DFT results

r2SCAN gives EuY2Cu2Al7 (R-3m) a V/N of 19 Å3/atom.
r2SCAN predicts that La2CoIn (P4/mmm, #123) has a V/N of 27 Å3/atom.
r2SCAN gives Sr2Cu(PO4)2 (C2/m, #12) a V/N of 14 Å3/atom.
r2SCAN gives KIrZnH6 (P312) a V/N of 12 Å3/atom.
r2SCAN predicts that PdInSn (F-43m, #216) has a V/N of 22 Å3/atom.
r2SCAN+rVV10 gives C17H15NNiO5S (P-1, #2) a V/N of 10 Å3/atom.
r2SCAN predicts that Ca2GaSi3 (Fmmm, #69) has a V/N of 21 Å3/atom.
r2SCAN predicts that Ca3AuZn3 (C2/m, #12) has a V/N of 24 Å3/atom.
r2SCAN+rVV10 predicts that In3NpBr7 (Cm, #8) has a V/N of 34 Å3/atom.
r2SCAN gives CaAlPO (Pmc2_1, #26) a V/N of 19 Å3/atom.
r2SCAN gives K3MgH5 (I4/mcm, #140) a V/N of 19 Å3/atom.
r2SCAN gives ScVC2 (P6_3/mmc, #194) a V/N of 11 Å3/atom.